{"formula": "rhombohedral SrAcAsTe", "sg": "R3m", "xc": "r2SCAN", "magnetic moment per atom [μB/atom]": 0.0}
{"formula": "tetragonal LaRu₂P₂", "sg": "I4/mmm", "xc": "r²SCAN+rVV10", "magnetic moment per atom [μB/atom]": 0.0}
{"formula": "orthorhombic SrZrTiO₅", "sg": "Pmn2₁", "xc": "r2SCAN", "magnetic moment per atom [μB/atom]": 0.0}
{"formula": "monoclinic BeHF", "sg": "C2", "xc": "r²SCAN+rVV10", "magnetic moment per atom [μB/atom]": 0.0}
{"formula": "hexagonal V₃OsBe₃", "sg": "P6mm", "xc": "PBE", "magnetic moment per atom [μB/atom]": 0.0}
{"formula": "hexagonal KScS₂", "sg": "P6₃/mmc", "xc": "r²SCAN+rVV10", "magnetic moment per atom [μB/atom]": 0.0}
{"formula": "tetragonal ordered ZnSe₀.₅S₀.₅", "sg": "P4̄m2", "xc": "r2SCAN", "magnetic moment per atom [μB/atom]": 0.0}
{"formula": "rhombohedral antimony(III) iodide", "xc": "r²SCAN+rVV10", "magnetic moment per atom [μB/atom]": 0.0}
{"formula": "U3P2S4", "sg": "Pmmn", "xc": "r2SCAN", "remark": "the magnetic order is undecided", "magnetic moment per atom [μB/atom]": 0.9}
{"formula": "tetragonal Ba₃Nb₄O₁₃", "sg": "I4/mmm", "xc": "r2SCAN", "magnetic moment per atom [μB/atom]": 0.0}
{"formula": "triclinic SbAsBr₅F₃", "sg": "P1", "xc": "r²SCAN+rVV10", "magnetic moment per atom [μB/atom]": 0.0}
{"formula": "trigonal Li₃LuP₂", "sg": "P3̄m1", "xc": "r2SCAN", "magnetic moment per atom [μB/atom]": 0.0}
{"formula": "orthorhombic Cs₂BaEuCl₆", "sg": "Cmc2₁", "xc": "PBE", "magnetic moment per atom [μB/atom]": 0.7}
{"formula": "cubic LiMgZrRh", "sg": "F4̄3m", "xc": "r2SCAN", "magnetic moment per atom [μB/atom]": 0.0}
{"formula": "WB5", "sg": "P-6m2", "xc": "PBE", "magnetic moment per atom [μB/atom]": 0.0}
{"formula": "hexagonal KCr₂SbO₆", "sg": "P6₃/m", "xc": "r2SCAN", "magnetic moment per atom [μB/atom]": 0.0}
{"formula": "monoclinic Na₂(BF₄)F", "sg": "P2/c", "xc": "r2SCAN", "magnetic moment per atom [μB/atom]": 0.0}
{"formula": "orthorhombic platinic bromide", "sg": "Fdd2", "xc": "HSE06+D3", "magnetic moment per atom [μB/atom]": 0.0}
{"formula": "ZrTiSb", "sg": "I4/mmm", "xc": "PBE", "magnetic moment per atom [μB/atom]": 0.0}
{"formula": "hexagonal sodium cyanide", "sg": "P6₃mc", "xc": "PBE", "magnetic moment per atom [μB/atom]": 0.0}
{"formula": "tetragonal RbTlSe₂", "sg": "I4/mcm", "xc": "PBE", "magnetic moment per atom [μB/atom]": 0.0}
{"formula": "monoclinic Cs₂CrO₃", "sg": "C2/c", "xc": "r²SCAN+U", "remark": "the magnetic order is undecided", "magnetic moment per atom [μB/atom]": 0.3}
{"formula": "CaCd(SeO3)2", "sg": "P21/c", "xc": "r2SCAN", "magnetic moment per atom [μB/atom]": 0.0}
{"formula": "hexagonal NdTaN₂", "sg": "P6₃/mmc", "xc": "PBE", "remark": "4f moments left out", "magnetic moment per atom [μB/atom]": 0.0}